## amorphous In-Ga-Zn oxide (In:Ga:Zn = 1:4:1), In atom (bonded to 5 O at 2.06 to 2.26 Å), defect-free, quenched sample 5
r2SCAN with semicore states results
remark: such values missed their lab check, which had only other elements; a learned potential made the glass
¹¹⁵In quadrupole coupling C_Q (eQV_zz/h): 363 MHz

## a-In-Zn-O (cation ratio In:Zn = 2:1), In atom (bonded to 6 O at 2.15 to 2.25 Å), defect-free quenched configuration #7
LAK on r2SCAN geometries results
remark: such values missed their lab check, which had only other elements; a learned potential made the glass
¹¹⁵In quadrupole coupling C_Q (eQV_zz/h): -95 MHz

## the reaction RuCl4* + B* → RuCl3* + BCl* on Ru(0001) precovered with 23.6 B per nm², 1.02 nm² cell
r2SCAN+rVV10//rev-vdW-DF2 results
remark: the same calculation in rev-vdW-DF2 missed its lab check on clean surfaces' barriers; the surface itself rearranges; a bond is so stretched that an adsorbate may be little more than its pieces; an adsorbed state may be short-lived; the layer has a lower arrangement that the search missed; the barrier may be far too high, as the path may not begin at the reactant's lowest pose; the search may have missed a lower arrangement of the layer; the barrier may be far too high, as the top wasn't joined to the reactant; the barrier may be too low, as DFT didn't follow the whole path; no saddle, as the path falls straight to the products
maximum energy along the proposed reaction path, relative to the separately adsorbed reactants: 0.83 eV

## zircon-type hafnium orthosilicate, P_Si-Si_Hf associate, charge 0, spin 1/2, about C1 symmetry, nucleus: Si with 3 O at 1.75 to 1.78 Å, part of the defect and with the most spin
DD-PBE0 on HSE06 geometries results
integrated spin magnetization in the atom's Voronoi volume: 0.609 electrons